LAK on r²SCAN geometries gives an O atom (bonded to 2 In and 1 Zn; 1.61 Å from the defect) at interstitial H (charge -1; as a hydroxyl; nearest metals Ga at 2.6 Å, Zn at 2.6 Å, Zn at 2.8 Å, In at 2.9 Å and In at 3.1 Å) in InGaZnO$_4$ (amorphous) (remark: such values missed their lab check; a learned potential made the glass; metals trap two of the electrons, and in HSE06 such forms are almost never as stable as charge +1) a ¹⁷O QCC (C_Q) of 2.84 MHz. r2SCAN gives an O atom (bonded to 4 In; 3.03 Å from the defect) (the higher in coupling of 2 such) at an O vacancy holding one H (charge +1; as H on metal; the missing O was bonded to 3 In and 1 Zn; nearest metals In at 2.0 Å, Zn at 2.5 Å, In at 2.6 Å, In at 2.8 Å and In at 3.0 Å) in In-Zn-O in the amorphous phase (In:Zn at. ratio 5:1) (remark: such values missed their lab check; a learned potential made the glass) a ¹⁷O QCC (C_Q) of 2.35 MHz and a η$_Q$ of 0.55. LAK on r²SCAN geometries predicts that an O atom (bonded to 1 In and 3 Zn; 3.02 Å from the defect) at an O vacancy (charge 0; the missing O was bonded to 3 In and 1 Zn; nearest metals Zn at 1.8 Å, In at 2.0 Å, In at 2.5 Å, In at 2.7 Å and Zn at 2.8 Å) in amorphous In-Zn oxide (In:Zn = 1:1) (remark: such values missed their lab check; a learned potential made the glass) has a ¹⁷O QCC (C_Q) of 3.83 MHz. r2SCAN gives an O atom (bonded to 2 Ga and 2 Zn; 3.24 Å from the defect) at interstitial H (charge +1; as a hydroxyl; nearest metals Zn at 2.4 Å, Ga at 2.5 Å, Zn at 2.7 Å, Zn at 2.7 Å and Zn at 2.7 Å) in amorphous InGaZnO_x (In/Ga/Zn molar ratio 1/1/4) (remark: such values missed their lab check; a learned potential made the glass; includes a lasting rearrangement of the glass) a ¹⁷O QCC (C_Q) of 3.85 MHz and a η$_Q$ of 0.21. HSE06 on r²SCAN geometries predicts that an O atom (bonded to 3 In at 2.07 to 2.23 Å) in amorphous InGaZnO_x (In/Ga/Zn molar ratio 4/1/1) (non-defective cell, melt-quench realization 2) (remark: such values missed their lab check; a learned potential made the glass) has a ¹⁷O QCC (C_Q) of 5.18 MHz. r²SCAN with semicore states predicts that an O atom (bonded to 2 In and 1 Ga at 1.80 to 2.24 Å) in amorphous InGaZnO_x (In/Ga/Zn molar ratio 1/3/2) (non-defective cell, melt-quench realization 4) (remark: such values missed their lab check; a learned potential made the glass) has a ¹⁷O QCC (C_Q) of 5.38 MHz. r2SCAN predicts that an O atom (bonded to 1 In, 1 Ga and 1 Zn at 1.81 to 2.12 Å) in amorphous In-Ga-Zn oxide (In:Ga:Zn = 1:2:1) (defect-free, quenched sample 1) (remark: such values missed their lab check; a learned potential made the glass) has a ¹⁷O QCC (C_Q) of 5.14 MHz and a η$_Q$ of 0.48. HSE06 on r²SCAN geometries gives an O atom (bonded to 1 In and 2 Ga at 1.82 to 2.07 Å) in amorphous In-Ga oxide (In:Ga = 1:5) (defect-free, quenched sample 1) (remark: such values missed their lab check; a learned potential made the glass) a ¹⁷O QCC (C_Q) of 5.19 MHz. r²SCAN with semicore states gives an O atom (bonded to 3 In and 1 Ga at 2.01 to 2.27 Å) in amorphous In-Ga-Zn oxide (In:Ga:Zn = 2:1:1) (defect-free, quenched sample 4) (remark: such values missed their lab check; a learned potential made the glass; the sign means little, as η is near 1) a ¹⁷O QCC (C_Q) of -1.95 MHz. HSE06 on r²SCAN geometries gives an O atom (bonded to 2 In and 2 Zn; 3.57 Å from the defect) at an O vacancy holding two H (charge 0; as two H on metals; the missing O was bonded to 1 In and 3 Zn; nearest metals Zn at 1.9 Å, Zn at 2.1 Å, In at 2.1 Å, Zn at 2.8 Å and Zn at 3.3 Å) in amorphous In-Ga-Zn oxide (In:Ga:Zn = 3:1:1) (remark: such values missed their lab check; a learned potential made the glass) a ¹⁷O QCC (C_Q) of -1.59 MHz. LAK on r²SCAN geometries predicts that an O atom (bonded to 3 In; to 3 In and 1 Ga without the defect; 1.62 Å from the defect) at interstitial H (charge -1; as a hydroxyl; nearest metals Ga at 2.5 Å, In at 2.6 Å, In at 2.8 Å, In at 2.9 Å and In at 3.0 Å) in amorphous In-Ga oxide (In:Ga = 1:1) (remark: such values missed their lab check; a learned potential made the glass; metals trap two of the electrons, and in HSE06 such forms are almost never as stable as charge +1; includes a lasting rearrangement of the glass) has a ¹⁷O QCC (C_Q) of 3.22 MHz. LAK on r²SCAN geometries predicts that an O atom (bonded to 4 In; 3.17 Å from the defect) at interstitial H (charge +1; as a hydroxyl; nearest metals In at 2.5 Å, In at 2.6 Å, In at 2.8 Å, In at 2.9 Å and In at 2.9 Å) in In-Ga-O in the amorphous phase (In:Ga at. ratio 3:1) (remark: such values missed their lab check; a learned potential made the glass) has a ¹⁷O QCC (C_Q) of -0.97 MHz. r2SCAN predicts that an O atom (bonded to 3 In; 3.11 Å from the defect) at an O vacancy holding two H (charge +2; as one H on metal and a hydroxyl; the missing O was bonded to 3 In and 1 Zn; nearest metals In at 1.9 Å, In at 2.3 Å, Zn at 2.6 Å, In at 2.8 Å and In at 3.4 Å) in amorphous InGaZnO_x (In/Ga/Zn molar ratio 10/1/1) (remark: such values missed their lab check; a learned potential made the glass) has a ¹⁷O QCC (C_Q) of -3.59 MHz and a η$_Q$ of 0.18. HSE06 on r²SCAN geometries predicts that an O atom (bonded to 2 In and 2 Zn; 3.20 Å from the defect) at an O vacancy holding one H (charge +1; as H on metal; the missing O was bonded to 2 In and 2 Zn; nearest metals In at 1.9 Å, Zn at 2.5 Å, In at 2.6 Å, Zn at 3.0 Å and Zn at 3.4 Å) in amorphous In-Ga-Zn oxide (In:Ga:Zn = 1:1:2) (remark: such values missed their lab check; a learned potential made the glass) has a ¹⁷O QCC (C_Q) of -0.91 MHz. r²SCAN with semicore states predicts that an O atom (bonded to 3 Ga at 1.87 to 1.88 Å) in amorphous Ga2O3 (defect-free, quenched sample 4) (remark: such values missed their lab check; a learned potential made the glass) has a ¹⁷O QCC (C_Q) of 6.24 MHz. LAK on r²SCAN geometries gives an O atom (bonded to 2 In and 1 Ga at 1.85 to 2.17 Å) in amorphous In-Ga-Zn oxide (In:Ga:Zn = 2:2:1) (defect-free, quenched sample 4) (remark: such values missed their lab check; a learned potential made the glass) a ¹⁷O QCC (C_Q) of 4.82 MHz. HSE06 on r²SCAN geometries predicts that an O atom (bonded to 1 In and 3 Ga; 3.07 Å from the defect) at interstitial H (charge +1; as a hydroxyl; nearest metals Ga at 2.5 Å, Ga at 2.6 Å, Ga at 2.6 Å, In at 2.8 Å and In at 2.9 Å) in amorphous In-Ga oxide (In:Ga = 2:1) (remark: such values missed their lab check; a learned potential made the glass) has a ¹⁷O QCC (C_Q) of 2.50 MHz. r2SCAN gives an O atom (bonded to 2 In, 1 Ga and 1 Zn at 1.90 to 2.36 Å) in amorphous InGaZnO_x (In/Ga/Zn molar ratio 2/1/2) (non-defective cell, melt-quench realization 3) (remark: such values missed their lab check; a learned potential made the glass) a ¹⁷O QCC (C_Q) of -3.73 MHz and a η$_Q$ of 0.69. r²SCAN with semicore states predicts that an O atom (bonded to 4 In at 2.11 to 2.35 Å) in In$_2$O$_3$ (amorphous) (non-defective cell, melt-quench realization 4) (remark: such values missed their lab check; a learned potential made the glass) has a ¹⁷O QCC (C_Q) of 3.11 MHz. HSE06 on r²SCAN geometries gives an O atom (bonded to 2 In and 2 Zn; 3.26 Å from the defect) at an O vacancy (charge 0; the missing O was bonded to 3 In and 1 Zn; nearest metals In at 1.7 Å, In at 2.1 Å, Zn at 2.4 Å, In at 2.7 Å and Zn at 3.1 Å) in amorphous InGaZnO_x (In/Ga/Zn molar ratio 4/2/3) (remark: such values missed their lab check; a learned potential made the glass; it may ionize in a larger cell) a ¹⁷O QCC (C_Q) of 2.45 MHz. HSE06 on r²SCAN geometries predicts that an O atom (bonded to 1 In and 2 Zn; to 2 In and 2 Zn without the defect; 1.74 Å from the defect) at an O vacancy (charge +2; the missing O was bonded to 1 In and 3 Zn; nearest metals Zn at 1.7 Å, In at 2.0 Å, Zn at 2.6 Å, Zn at 3.1 Å and Zn at 3.2 Å) in In-Zn-O in the amorphous phase (In:Zn at. ratio 1:3) (remark: such values missed their lab check; a learned potential made the glass) has a ¹⁷O QCC (C_Q) of 5.01 MHz. LAK on r²SCAN geometries gives an O atom (bonded to 2 In and 2 Zn; 3.11 Å from the defect) at an O vacancy (charge +2; the missing O was bonded to 4 Zn; nearest metals Zn at 1.9 Å, Zn at 2.3 Å, Zn at 2.3 Å, Zn at 2.6 Å and Zn at 3.1 Å) in In-Zn-O in the amorphous phase (In:Zn at. ratio 1:5) (remark: such values missed their lab check; a learned potential made the glass; the sign means little, as η is near 1) a ¹⁷O QCC (C_Q) of -2.55 MHz. LAK on r²SCAN geometries gives an O atom (bonded to 2 Ga and 2 Zn; 3.16 Å from the defect) at an O vacancy holding one H (charge +1; as H on metal; the missing O was bonded to 1 Ga and 3 Zn; nearest metals Ga at 1.8 Å, Zn at 1.9 Å, Zn at 2.4 Å, Zn at 3.0 Å and Zn at 3.2 Å) in Ga-Zn-O in the amorphous phase (Ga:Zn at. ratio 1:2) (remark: such values missed their lab check; a learned potential made the glass) a ¹⁷O QCC (C_Q) of -1.87 MHz. r2SCAN predicts that an O atom (bonded to 2 In and 2 Ga at 1.90 to 2.37 Å) in amorphous InGaZnO_x (In/Ga/Zn molar ratio 2/3/1) (non-defective cell, melt-quench realization 2) (remark: such values missed their lab check; a learned potential made the glass) has a ¹⁷O QCC (C_Q) of -2.88 MHz and a η$_Q$ of 0.85.